Simulation summary

crystal & case & theory & calculated electronic band gap [eV] \\
\hline
In2GaAs3 & (11-20) film, about 11 Å thick ({110} on the underlying cubic axes), with P for the outermost As & GGA-PBE & 0.7 \\